## NbW₃S₃Se₅ (space group Pm), +1.2% biaxial strain in the (001) plane
LDA results
density of states N(E) averaged over approximately EF ± 0.4 eV: 0.244 states/eV per atom

## NiCu₂Ru (space group P4/mmm)
WC results
formation enthalpy: 0.3 eV/atom